| Crystal | Case | Functional | Result |
|---|---|---|---|
| hexagonal gallium mononitride | Fe on the Ga site complexed with F on the N site, charge +1, spin 2, about Cs symmetry, nucleus: Ga with 4 N at 1.94 to 1.95 Å, 3.01 Å from the atom with the most spin, mean of 2 alike | HSE | ⁶⁹Ga nuclear quadrupole coupling eQV_zz/h -2.73 MHz; EFG asymmetry (Vxx − Vyy)/Vzz 0.14; local spin population from Voronoi analysis 0.008 electrons; local s-channel spin population (PAW-sphere projection) 0.002 electrons; integrated p spin density inside the atomic PAW sphere 0.003 electrons; atomic d spin population ρd (PAW sphere) 0.003 electrons |
| monoclinic gallium sesquioxide | Tc on the Ga site, charge +2, spin 1, on the Ga site with 6 O at a mean 2.00 Å, about C1 symmetry, nucleus: Ga with 6 O at 1.91 to 2.16 Å, 3.13 Å from the atom with the most spin | PBEsol on HSE06 geometries | ⁶⁹Ga nuclear quadrupole coupling eQV_zz/h 19.8 MHz; local spin population from Voronoi analysis 0.015 electrons |